{"compound": "gas-phase reaction RuF5 + SiH4 → RuHF4 + SiH3F", "method": "transition-state theory on ωB97M-V//PBE0-D3(BJ)", "remark": "not checked against measurements; the reactants first form a complex; oxidative addition wasn't searched", "common logarithm of the pseudo-unimolecular rate constant in s⁻¹ at 400 °C with the co-reactant at 100 Pa": 6.3}
{"compound": "sapphire (Al₂O₃)", "system": "C-for-Al substitution (C_{Al}), charge 0, spin 1/2, about C3 symmetry, nucleus: Al with 6 O at 1.83 to 1.97 Å, 2.95 Å from the atom with the most spin, mean of 3 alike", "method": "PBEsol on HSE06 geometries", "remark": "the isotropic part lacks core polarization", "²⁷Al isotropic hyperfine coupling constant [MHz]": 7.68, "axial part b of the aluminum-27 hyperfine interaction (A∥ = A_iso + 2b) [MHz]": 0.99}
{"compound": "one F atom replacing one O atom in a-InGaZnO₄ at a reduced density of 5.24 g/cm³", "system": "at an O site originally bonded to Zn at 1.99 Å, Zn at 2.00 Å, In at 2.05 Å, In at 2.16 Å, Fermi level at the conduction band minimum, against ½F2 and ½O2", "method": "HISS", "remark": "a learned potential made the glass; not checked against measurements; one site in one model", "formation energy in charge state +1 [eV]": -0.16}
{"compound": "amorphous phase of In-Ga-Zn-O with 4:2:3 cation stoichiometry", "system": "Zn atom (neighbours O at 1.90, 1.97, 2.00 and 2.06 Å; nearest metal Zn at 3.18 Å; 2.22 Å from the defect) at interstitial H (charge +1; as a hydroxyl; nearest metals Zn at 2.2 Å, Zn at 2.6 Å, In at 2.6 Å, In at 2.7 Å and In at 2.8 Å)", "method": "LAK on r²SCAN geometries", "remark": "such values missed their lab check; a learned potential made the glass", "zinc-67 quadrupolar coupling C_Q [MHz]": 18.8, "quadrupole asymmetry parameter η": 0.53}
{"compound": "a-HfO₂ (6.7 OH/nm²)", "system": "full inhibitor layer of pivalic acid (bound by tBuCOOH + OH* → C5H9O2* + H2O), 1.19 nm² cell, 3.3 molecules per nm²", "method": "rev-vdW-DF2//r²SCAN+rVV10", "remark": "r2SCAN+rVV10 missed its lab check on layers' densities and losses; one patch of a glass that a learned potential made", "layer-averaged reaction energy per molecule [eV]": -0.65, "re-adsorption reaction energy of the least strongly bound molecule [eV]": -0.56}
{"compound": "the gas-phase reaction Mo(cyclo[CH2CHCHCHCHCHCH])(CO)2 + SiF(OH)(OSiH3)2 → MoH(cyclo[CH2CHCHCHCHCHCH])(OSiF(OSiH3)2)(CO)2", "system": "second reactant: a molecular model of a silanol beside a fluoride; surface modeled: silica", "method": "PW6B95-D3(BJ)//ωB97X-D3(BJ)", "remark": "not checked against measurements; a species has a lower, rearranged form", "reaction enthalpy ΔHr (298 K) [kJ mol⁻¹]": -83.8}
{"compound": "F_O in amorphous In-Ga-Zn-O (In:Ga:Zn = 1:2:1)", "system": "at an O site originally bonded to Ga at 1.85 Å, Ga at 1.86 Å, In at 2.22 Å, Fermi level at the conduction band minimum, against ½F2 and ½O2", "method": "DD-PBE0", "remark": "a learned potential made the glass; not checked against measurements; one site in one model", "formation energy in charge state +1 [eV]": -0.32, "formation energy in charge state -1 [eV]": -0.06}
{"compound": "Al2Ti", "space_group": "Cmmm", "system": "with the a axis shorter than b", "method": "RPBE + Boltzmann transport", "remark": "the same calculation in r2SCAN missed its lab check", "ρa(295 K), phonon-limited [μΩ-cm]": 14.9, "b-axis phonon-limited resistivity at 295 K [μΩ-cm]": 20.7, "c-axis phonon-limited resistivity at 295 K [μΩ-cm]": 26.0, "phonon-limited electrical resistivity at 295 K, averaged over directions [μΩ-cm]": 19.5}
{"compound": "the aqueous cleavage of the Si-Si bond of SiH(SiH3)(OH)-SiH3 (a cluster model of silicon) by OH⁻", "system": "3 further explicit waters, etchant at 1 mol/L, associative path", "method": "ωB97M-V/SMD//B3LYP-D4", "remark": "this method missed its lab check", "Gibbs free energy of the reactant complex relative to the separated reactants at 25 °C [kJ mol⁻¹]": -14.3, "relative Gibbs energy of TS1 (Si-O formation, 25 °C, separated reactants taken as zero) [kJ mol⁻¹]": 34.5, "ΔG(INT1, adduct) at 25 °C relative to separated reactants [kJ mol⁻¹]": 12.9, "Gibbs free energy of TS2 (Si–Si bond cleavage) relative to the separated reactants at 25 °C [kJ mol⁻¹]": 13.5, "ΔG(separated reactants → Int2) at 25 °C, with the bond cleaved and a new substituent on the central atom [kJ mol⁻¹]": -8.1, "G_rel of the 3rd TS (H transfer, T = 25 °C, zero at separated reactants) [kJ mol⁻¹]": -2.5}
{"compound": "beta-Si₃N₄", "space_group": "P6₃/m, hexagonal", "system": "B-for-Si substitution next to a C-for-Si substitution (B_{Si}–C_{Si}), charge 0, spin 1/2, about C1 symmetry, nucleus: N with 3 Si at 1.75 to 1.76 Å, 2.78 Å from the atom with the most spin", "method": "DFT-HSE06", "¹⁴N principal hyperfine coupling constant (smallest in magnitude) [MHz]": 2.27, "¹⁴N A-tensor eigenvalue of intermediate magnitude [MHz]": 2.28, "largest-magnitude principal value of the ¹⁴N hyperfine tensor [MHz]": 14.1, "core-polarization contribution to the ¹⁴N isotropic hyperfine coupling constant [MHz]": -3.75}
{"compound": "gas-phase dissociative electron attachment e⁻ + Ga(vinyl)2 → Ga(vinyl)⁻ + C2H3", "method": "ωB97M-V//ωB97X-D3(BJ)", "remark": "not checked against measurements", "thermochemical threshold Eth(0 K) [eV]": 1.71}
{"compound": "gas-phase dissociative ionization e⁻ + RhMe(CO)2 → Rh(CO)2⁺ + CH3 + 2 e⁻", "method": "r²SCAN-D4//ωB97X-D3(BJ)", "remark": "not checked against measurements; a ground state's spin is unsure", "thermochemical threshold Eth(0 K) [eV]": 10.20}
{"compound": "monoclinic Ga₂O₃", "system": "N at an interstitial site (Nᵢ), charge +1, spin 1, about Cs symmetry, nucleus: Ga with 4 O at 1.83 to 1.86 Å, 3.08 Å from the atom with the most spin", "method": "DD-PBE0 on HSE06 geometries", "remark": "the sign means little, as η is near 1", "⁶⁹Ga nuclear quadrupole coupling eQV_zz/h [MHz]": -15.9}
{"compound": "one extra H2O molecule (intact or dissociated into two OH groups) in amorphous In-Ga-Zn-O (In:Ga:Zn = 1:3:2)", "system": "at a site beside a void where it rests at charge 0 as two hydroxyls, with O bonded to Ga at 1.86 Å, Zn at 1.94 Å, and O bonded to Ga at 1.87 Å, Fermi level at the conduction band minimum, against water vapour", "method": "HISS", "remark": "a learned potential made the glass; not checked against measurements, and a related check on crystals missed; without dispersion; one site in one model", "formation energy in charge state 0 [eV]": -0.64}
{"compound": "Rh", "space_group": "Fm3̄m, cubic", "system": "interstitial C (Cᵢ) diffusion", "method": "r²SCAN + harmonic transition-state theory", "remark": "this method missed its lab check on diffusivities", "log₁₀ D (D in m²/s) at 100 °C": -28.2, "log₁₀ D (D in m²/s) at 400 °C": -18.4, "log₁₀ D (D in m²/s) at 800 °C": -13.8, "effective activation energy of diffusivity, −kB d(ln D)/d(1/T), at 400 °C [eV]": 1.63, "log₁₀ of the diffusivity prefactor in m²/s at 400 °C": -6.2}
{"compound": "Co(NO) on Co/Si-terminated CoSi(100) in the presence of preadsorbed silicon (15.4 × 10¹⁴ atoms/cm²)", "system": "1.17 nm² cell", "method": "rev-vdW-DF2", "remark": "the surface itself rearranges", "Bader charge on the adsorbate (net) [e]": -2.16, "adsorbate-induced work function change [eV]": 0.21, "upper end of the adsorbate's harmonic vibrational spectrum [cm-1]": 760}